Calculated properties

Tl2PdF3Br [Amm2], +4.5% shear strain between [001] and [100]; B3PW91; computed band gap Eg: 3.20 eV
Ba4BiO6 [R-3c], +1.2% biaxial strain in the (10-10) plane; DFT-HSE06; computed band gap Eg: 0.00 eV
W2MoS4Te2 [Cm], +2% uniaxial strain along [010]; HSE06+D3(BJ); computed band gap Eg: 1.22 eV
SrTaB4 [P6/mmm]; DFT-HSE06; computed band gap Eg: 0.00 eV
Y₃ScGeBiTe₂ [Pm, No. 6]; DFT-PBEsol; computed band gap Eg: 0.00 eV
CrCdO₆I [P3̄1c, No. 163]; DFT-r2SCAN; computed band gap Eg: 1.17 eV
Si₃C₄ [C2/m, No. 12], in the unit cell of Ge₃C₄; DFT-HSE06; computed band gap Eg: 1.92 eV
AuCu₄In [Cmmm, No. 65], in the unit cell of AuAg₄In; DFT-PBEsol; computed band gap Eg: 0.00 eV
BaMg₂P₂O₈ [P3̄, No. 147]; rSCAN; computed band gap Eg: 5.48 eV
AlInCr₂O₈ [P3̄m1, No. 164], in the unit cell of ScInCr₂O₈; DFT-HSE06; computed band gap Eg: 2.75 eV
CoGa₂SSe₃ [P1, No. 1]; PBE0 (remark: not the ground state); computed band gap Eg: 3.22 eV
HfZrMoTiO₈ [P222, No. 16]; DFT-HSE06; computed band gap Eg: 1.95 eV
Ta₂Mo₄C₃ [C2/m, No. 12], C2/m-type order, 39% pairs of dissimilar atoms; DFT-r2SCAN; computed band gap Eg: 0.00 eV
LaTiP₂ [R3̄m, No. 166]; r²SCAN+rVV10; computed band gap Eg: 0.00 eV
GaB5P6 [P3m1]; HSEsol; computed band gap Eg: 0.00 eV
ZrNi2Si2 [I4/mmm], +1% biaxial strain in the (100) plane; DFT-HSE06; computed band gap Eg: 0.00 eV